## Cs₂SnP₂Se₆ (P2₁/c, monoclinic), r2SCAN+rVV10 optimized structure
an optimally tuned hybrid with r2SCAN's spin-orbit coupling results
calculated Eg: 3.32 eV
observed: band gap 2.06 eV (monoclinic)

## Ba5Ta4O15 (P-3m1), on the r2SCAN structure
r2SCAN0 results
calculated Eg: 5.59 eV
observed: optical gap 3.97 eV (hexagonal layered perovskite, powder, 298 K, UV-vis diffuse reflectance)

## RuSe2 (Pa-3)
PBE+D3 results
calculated Eg: 0.23 eV
observed: band gap 0.9 eV

## hexagonal trisodium antimonide, r2SCAN+rVV10 optimized structure
DD-r2SCANH with spin-orbit coupling results
calculated Eg: 1.33 eV
observed: band gap 1.1 eV (α)